Crystal	Symmetry	Theory	Remark	Bulk modulus B<sub>0</sub> [GPa]	experiment
CdCN2	R-3m	PBEsol	doubtful: it relaxed to a cell whose proportions differ from the given one's by over 8%	98	-
CdHg2Zn2Se5	I-4m2	PBEsol	-	56	-
ordered ZnSe<sub>0.2</sub>Te<sub>0.8</sub>	I-4, #82	PET-OMAD-S (machine-learned potential)	-	50	-
MgLaAg2Zn2	P-3m1	PBEsol	-	71	-
PtAuNi<sub>2</sub>Si<sub>2</sub>	P3m1, #156	PBEsol	-	165	-
ordered Ta<sub>0.4</sub>Nb<sub>0.6</sub>N	P-6m2, #187	PBEsol	-	348	-
La<sub>2</sub>Pd<sub>2</sub>PBiO<sub>2</sub>	P4mm, #99	r²SCAN	-	78	-
LaPdCuZn	R3m, #160	HSE06	-	73	-
BaGaInS<sub>4</sub>	P4/nbm, #125	PBEsol	-	33	-
magnesium orthogermanate	P-3m1, #164	rigid-ion Morse (force field)	-	108	Mg2GeO4 (phase not stated): bulk modulus 179 GPa
NaLiGa<sub>2</sub>S<sub>4</sub>	I-4, #82	PBEsol	-	41	-
TiMo<sub>2</sub>SiC<sub>4</sub>	P3m1, #156	SevenNet-0 (machine-learned potential)	doubtful: it relaxed to a cell whose proportions differ from the given one's by over 8%	216	-
Ba<sub>2</sub>AgAuSb<sub>2</sub>	P-6m2, #187	PBEsol	-	49	-
Ga<sub>6</sub>ScAlO<sub>12</sub>	R-3, #148	BEEF-vdW	-	182	-
HfCu<sub>3</sub>Se<sub>2</sub>S<sub>2</sub>	Cmm2, #35	PET-MAD-S 1.6 (machine-learned potential)	-	33	-
CoAl<sub>2</sub>	Fm-3m, #225	MACE-MPA-0 (machine-learned potential)	-	109	-
ZnTl2SiSe4	I-42m	PBEsol	-	33	-
ordered Si<sub>2.5</sub>Ge<sub>0.5</sub>C<sub>2</sub>	Cm, #8	PET-OMAD-S (machine-learned potential)	-	173	-
Rb<sub>3</sub>ScAl<sub>2</sub>Sb<sub>3</sub>H<sub>3</sub>	R3, #146	PET-OMat-S (machine-learned potential)	-	22	-
MgAgZn<sub>2</sub>	I4/mmm, #139	PBEsol	-	81	-
GaAl4As4Sb	Imm2	r²SCAN	-	70	-
CuSiSbS	R3m, #160	PBEsol	-	71	-
CuAgCdSnS<sub>2</sub>Te<sub>2</sub>	C2, #5	PBEsol	-	55	-
Tl<sub>2</sub>SnPbBr<sub>6</sub>	R3, #146	SevenNet-l3i5 (machine-learned potential)	-	9	-
HfAuGa	F-43m, #216	PET-OMat-S (machine-learned potential)	-	123	-
La3CoAl3Si2	P-62m	PBEsol	-	82	-
HfZrCGe	P-6m2, #187	PBEsol	-	161	-
HfTiW6	Cmmm	MACE-MPA-0 (machine-learned potential)	-	266	-
Ga2TeSe	P4mm	optB88-vdW	-	39	-
As2 K3 Na2 Rb1	P3m1	PBEsol	-	16	-
ordered InCl<sub>0.4</sub>Br<sub>0.6</sub>	C2/m, #12	PET-MAD-S 1.6 (machine-learned potential)	-	20	-
Ta<sub>3</sub>W<sub>4</sub>Ru	Pmm2, #25	PBEsol	-	272	-